We ran PBEsol+SOC on BaGdO2 [R-3m] and found that its net magnetic moment μ is 1.70 μB/atom.

We ran mBEEF on SrRuOsO6 [P312] and found that its net magnetic moment μ is 0.00 μB/atom.

We ran DFT (PBEsol) on Co<sub>4</sub>RuHf [F-43m, No. 216] and found that its net magnetic moment μ is 1.05 μB/atom.

We ran DFT (r2SCAN) on Au<sub>8</sub>Co(100) surface [I4/mmm, No. 139] (8.7 Å film) (remark: not the ground state) and found that its net magnetic moment μ is 0.24 μB/atom.